DFT results

When TiOF2 in P3121 is calculated with r²SCAN+U, the magnetic moment is 0.00 μB per atom. When PrB2 in P6/mmm is calculated with DFT (PBE) (remark: 4f moments left out), the magnetic moment is 0.00 μB per atom. We ran r²SCAN+rVV10 on PbO·2H$_2$O in Cmc2$_1$, no. 36 and found that its magnetic moment is 0.00 μB per atom. We ran DFT (r2SCAN) on V$_2$CrIr$_4$Zn in P4/mmm, no. 123 and found that its magnetic moment is 0.00 μB per atom. We ran r²SCAN+rVV10 on PbCuO$_2$ in Imma, no. 74 and found that its magnetic moment is 0.00 μB per atom. We ran DFT (r2SCAN) on LuMgPt$_2$ in Fm$\bar{3}$m, no. 225 and found that its magnetic moment is 0.00 μB per atom. When IrBO$_3$ in R$\bar{3}$c, no. 167 is calculated with r²SCAN+U, the magnetic moment is 0.00 μB per atom. We ran DFT (r2SCAN) on AcPt$_2$Si in Cmcm, no. 63 and found that its magnetic moment is 0.00 μB per atom. When TlBiOF$_2$ in Pm, no. 6 is calculated with DFT (r2SCAN), the magnetic moment is 0.00 μB per atom. We ran r²SCAN+rVV10 on ZrMn3N in P4/mmm and found that its magnetic moment is 0.62 μB per atom. When SrPtSi$_3$ in Cmmm, no. 65 is calculated with DFT (r2SCAN), the magnetic moment is 0.00 μB per atom. When LiAc(SO$_4$)$_2$ in P$\bar{3}$m1, no. 164 is calculated with DFT (r2SCAN), the magnetic moment is 0.00 μB per atom. We ran r²SCAN+U on Sr$_2$CrMoO$_6$ in P2$_1$/c, no. 14 and found that its magnetic moment is 0.20 μB per atom. We ran DFT (PBE) on K2OsI6 in P21/c and found that its magnetic moment is 0.22 μB per atom. We ran r²SCAN+U on CsNiF$_4$ in I4$_1$/a, no. 88 and found that its magnetic moment is 0.50 μB per atom. We ran DFT (r2SCAN) on K$_2$PbO$_3$ in Cmc2$_1$, no. 36 and found that its magnetic moment is 0.00 μB per atom.